tetragonal terbium magnesium germanide (Tb2MgGe2) in #127, (310) face by PBEsol → surface formation energy 1.4 J/m²
cubic Ni-Zn-Bi compound NiZnBi(210) surface in #216, spin-unpolarized by r2SCAN → surface formation energy 0.9 J/m²
tetragonal Ca-Zr-Ir compound CaZr2Ir2(001) surface in #139 by r2SCAN → surface formation energy 1.2 J/m²
Cs12RhIr3F28 in Immm, (021) surface by r2SCAN → surface formation energy 0.2 J/m²
orthorhombic Sr-Au-In compound SrAu2In2(012) surface in #62 by r2SCAN → surface formation energy 0.8 J/m²
tetragonal Mg-Pd-Ag compound MgPd2Ag(101) surface in #139 by r2SCAN → surface formation energy 1.5 J/m²
cubic Cr-Ru compound Cr2Ru(311) surface in #227 by r2SCAN → surface formation energy 2.5 J/m²
tetragonal silver cadmium indium selenide (AgCd2InSe4) in #121, (110) face by r2SCAN → surface formation energy 0.4 J/m²
orthorhombic Nb-In-Sn compound Nb12InSn3(114) surface in #47 by PBEsol → surface formation energy 2.1 J/m²
rhombohedral Mn2La3Sb3O14(21-31) surface in #166 by r2SCAN+U (remark: may be polar) → surface formation energy 1.1 J/m²
In2TeSe in R3m, (01-15) surface by r2SCAN (remark: may be polar) → surface formation energy 0.4 J/m²
scheelite sodium perrhenate(001) surface by r2SCAN → surface formation energy 0.2 J/m²
orthorhombic lanthanum gold oxide (La3AuO) in #62, (011) face by r2SCAN → surface formation energy 0.9 J/m²
hexagonal Ti-Sn compound Ti5Sn3(10-12) surface in #193 by LDA → surface formation energy 1.7 J/m²
monoclinic BiInB2O6(10-1) surface in #5 by r2SCAN (remark: perhaps lowered by a distortion) → surface formation energy 0.7 J/m²
LiPd in P-6m2, (10-11) surface by r2SCAN → surface formation energy 1.2 J/m²
CaMgSi in Pnma, (101) surface by r2SCAN → surface formation energy 0.9 J/m²
Sc3CuO in Cmcm, (110) surface by r2SCAN → surface formation energy 1.5 J/m²
monoclinic scandium hafnium nitride (ScHf5N4) in #12, (100) face by LDA → surface formation energy 1.9 J/m²
Ru2Ir3 in C2/c, (010) surface by r2SCAN → surface formation energy 2.9 J/m²
orthorhombic Pb24O23S(010) surface in #38 by r2SCAN+rVV10 → surface formation energy 0.8 J/m²
cubic silver iridium sulfide (AgIr2S4) in #227, (111) face by r2SCAN → surface formation energy 1.0 J/m²
monoclinic silver bismuth telluride (Ag3BiTe4) in #12, (110) face by r2SCAN+rVV10 (remark: perhaps lowered by a distortion) → surface formation energy 0.4 J/m²
cubic cerium mercury oxide (Ce3HgO) in #221, (221) face by r2SCAN+rVV10 → surface formation energy 1.2 J/m²
hexagonal copper antimonide (CuSb) in #194, (11-21) face by r2SCAN → surface formation energy 0.6 J/m²
HfSn15O32 in Fmmm, (011) surface by r2SCAN → surface formation energy 1.5 J/m²
YIn3S6 in R3, (0001) surface by r2SCAN → surface formation energy 0.3 J/m²
rhombohedral BTe(0001) surface in #166 by r2SCAN+rVV10 → surface formation energy 0.1 J/m²
tetragonal Sc-Ni-Sn compound ScNi12Sn3(112) surface in #123 by r2SCAN → surface formation energy 1.8 J/m²
triclinic SbPO2F6(013) surface in #2 by r2SCAN+rVV10 → surface formation energy 0.1 J/m²
monoclinic W-Al compound WAl4(010) surface in #8 by r2SCAN → surface formation energy 1.6 J/m²
HfAu3 in Pmmn, (001) surface by r2SCAN → surface formation energy 1.4 J/m²